Simulation summary

one Mo adatom on Mo(110) with substitutional Sb at x = 0.25 in the first atomic layer was studied in r2SCAN+rVV10 (remark: not checked against measurements; the added element's arrangement is assumed), where its E_a for exchange with a surface atom equals 0.379 eV.
SiCl2 adsorbed on Si-terminated ZrSi2(021) (axes c < a < b) was studied in rev-vdW-DF2 (remark: this method missed its lab check), where its adsorption energy, with more negative values meaning stronger binding equals -2.33 eV and its E_form (ref. HCl(g), SiH4(g), H2(g)) equals -2.52 eV.
An N atom (in Cl4H5HfN3Ta; bonded to 2 H and Hf; accepting an H bond from N) of the adsorbed product of the step Hf-N-H* + TaCl5 → Hf-N-TaCl4* + HCl (earlier: HfCl4 binds at N-H and loses Cl as HCl, then NH3 replaces the grafted group's Cl with NH2, releasing HCl (three times)) on β-Si3N4(0001) with 6.0 NH2 and 6.0 NH per nm² (coverage 0.67 per nm²) was studied in PBEsol ΔSCF on r2SCAN+rVV10 geometries (remark: not checked against measurements; the product may have lower forms), where its N 1s core-level shift with respect to N bound to 3 H atoms in gaseous NH3 equals -4.47 eV.
hydrolytic Si–Si scission of Si(SiH3)(SnH3)(OH)-SiH3, a cluster model for SiGeSn, in water (3 additional explicit water molecules, pure water, direct pathway without an adduct) was studied in B3LYP-D4/C-PCM (remark: this method missed its lab check), where its Gibbs free energy increase at 25 °C between the two points that define the ωB97M-V barrier equals 127.1 kJ/mol.
An ordered monolayer of the carboxylic acid C5H10O2 (R-COOH → RCOO* + H*, R = butyl, H* on a surface anion) on bare monoclinic ZrO2(-111) was studied in r2SCAN+rVV10 on rev-vdW-DF2 geometries (remark: this kind of calculation missed its lab check), where its optimal packing density in terms of energy per molecule, comparing 2.25 and 4.51 equals 2.25 molecules/nm².
the reaction CH3NH2* → CH3* + NH2* on Mo/N-terminated β-Mo2N(001) was studied in harmonic transition-state theory on optB88-vdW//rev-vdW-DF2 (remark: the same calculation in rev-vdW-DF2 missed its lab check on barriers), where its log10 of the forward rate constant in s⁻¹ at 200 °C equals -7.6, its log10 of the forward rate constant in s⁻¹ at 300 °C equals -3.9, its log10 of the forward rate constant in s⁻¹ at 400 °C equals -1.3, its log10 of the reverse rate constant in s⁻¹ at 300 °C, per site at unit coverages equals -8.6 and its log10 of the reactive sticking coefficient at 300 °C equals -8.1.
Within TASK, Cu_Ga near the a-Al2O3/a-InGaZnO4 interface (a-InGaZnO4 side of interface 1, d = 1.9 Å) (remark: one site in one model; the glass itself may hold the carrier; includes a wider rearrangement of the stack; its depth differs with its charge; the same calculation in HSE06 missed its lab check) is found to have a trap energy E_T − E_V for the +2/0 transition, with respect to the a-InGaZnO4 valence band of 0.13 eV.
Within PBEsol on HSE06 geometries, rhenium in an interstitial position in Si (silicon) (charge 0, spin 1/2, about D2 symmetry, nucleus: Re with 10 Si at 2.45 to 2.73 Å, part of the defect and with the most spin) (remark: not a gapped ground state in this method; sensitive to the k-mesh) is found to have a Voronoi spin population of the atom of 0.165 electrons.
gaseous MgMeCl (name: chloro(methyl)magnesium) was studied in ωB97M-V//ωB97X-D3(BJ), where its Mg 3s contribution to the orbital occupied by the extra electron at the optimized anion geometry equals 52 %, its C 2p contribution to the orbital occupied by the extra electron at the optimized anion geometry equals 8 %, its C 2s contribution to the orbital occupied by the extra electron at the optimized anion geometry equals 4 %, its share of the attached electron's orbital in the relaxed anion not accounted for by the isolated atoms' occupied shells equals 31 % and its excess-electron orbital RMS radius (optimised anion) equals 2.7 Å.
a rutile TiO2 supercell (8 formula units) containing 1 oxygen vacancy and 2 Al substituting for Ti (most stable configuration found, (100)-oriented film pseudomorphic on RuO2, P1 symmetry, axes of the ideal rutile cell) was studied in r2SCAN+rVV10 (remark: not checked against measurements; functionals give different space groups; undoped rutile TiO2 comes out much too soft; includes local shifts around the defects), where its mean polar off-centring of titanium along the a axis equals 0.036 Å, its average polar displacement of Ti along b equals 0.037 Å and its average c-axis polar displacement of titanium atoms equals 0.105 Å.
The reaction HfCp(NMe2)3 → Hf(C5H5)(NMe2)2* + NMe2* (HfCp(NMe2)3 = (cyclopentadienyl)tris(dimethylamido)hafnium) at a full inhibitor layer of methanethiol (bound by MeSH → CH3S* + ½ H2; 8.1 per nm²) on bare W(110) slab (1.48 nm² periodic slab, gas held at 10 Pa) was studied in transition-state theory on rev-vdW-DF2//r2SCAN+rVV10 (remark: not checked against measurements; a surface atom is drawn up, over an unknown barrier; from a constrained structure, not a true saddle; the final products' energy is unknown; with estimated vibrations), where its log10 of net reaction events per site per second at 150 °C, disregarding competing reactions equals -68.1, its log10 of net reaction events per site per second at 250 °C, disregarding competing reactions equals -56.4 and its log10 of net reaction events per site per second at 350 °C, disregarding competing reactions equals -48.5.
tetragonal LaNi2B2C (lanthanum nickel borocarbide) [#139] (at the r2SCAN equilibrium geometry) was studied in LAK + Boltzmann transport with a constant mean free path (remark: the same calculation in r2SCAN missed its lab check), where its apparent charge-carrier density from the modulus of the mean Hall constant at 295 K equals 8.10 ×10²² cm⁻³ and its 295 K Hall mobility per nm of MFP equals 0.616 cm²/Vs.
Within HSE, a defect pair of an aluminum-site vacancy and hydrogen in an interstitial position in α-alumina (energetically preferred configuration in each charge state) (remark: not checked against measurements) is found to have a ΔE_f (q = -2, E_F = E_VBM) at a hydrostatic volume change ΔV/V_0 = -1.5% of 100 meV, a ΔE_f (q = -2, E_F = E_VBM) at a hydrostatic volume change ΔV/V_0 = +1.5% of -113 meV, a change in defect formation energy at -2% biaxial strain in the (001) plane for charge state -2, with the Fermi level at the VBM of -42 meV, a change in defect formation energy at +2% biaxial strain in the (001) plane for charge state -2, with the Fermi level at the VBM of -524 meV, a strain-induced shift in formation energy for the lowest-energy defect orientation, uniaxial stress along [100], -1% strain, q = -2, E_F = E_VBM of -31 meV and a strain-induced shift in formation energy for the lowest-energy defect orientation, uniaxial stress along [100], +1% strain, q = -2, E_F = E_VBM of -108 meV.
Within RPBE on rescaled PBEsol geometries, adsorbed atomic O on the (0001) surface of Ru [P63/mmc] (unreconstructed, with the B step (close-packed, with a triangular microfacet), on the vicinal (01-19) surface with terraces 10.5 Å wide on average, between A and B steps in turn, one O per 8.1 Å of step) (remark: not checked against measurements) is found to have an energetic preference for the best step site over the best terrace site (positive for accumulation at steps) of 0.19 eV, a change in step energy per unit length on moving O from the terrace to the step of -24 meV/Å, a log₁₀ of the step/terrace Boltzmann population ratio per site at 25 °C (lowest-energy site of each, dilute limit) of 3.3, a log₁₀ of the step/terrace Boltzmann population ratio per site at 200 °C (lowest-energy site of each, dilute limit) of 2.1 and a log₁₀ of the step/terrace Boltzmann population ratio per site at 400 °C (lowest-energy site of each, dilute limit) of 1.4.
Substitutional aluminum in diamond (carbon) (net spin moment: 2 μB for charge +1, 1 μB for charge 0) was studied in DD-r2SCAN, where its mass-weighted structural difference ΔQ = (Σ m_i ΔR_i²)^½ between charge states +1 and 0 equals 0.41 amu^½ Å and its maximum atomic displacement between charge states +1 and 0 equals 0.04 Å.
Within r2SCAN+rVV10, the etch step (*Ge)2GeF2 + HF(g) → (*Ge)GeF3 + *GeH (HF breaking the Ge-Ge back bond; once the site has reacted with 1 HF) on (2×1)-reconstructed Ge(100) surface with each dimer atom capped by a single H (in-plane cell area of 1.28 nm²) (remark: this method missed its lab check on barriers) is found to have an E(TS) − E(adsorbed reactants) of 1.84 eV, a transition-state energy relative to the separated reactants of 1.36 eV and a back-reaction barrier of 1.48 eV.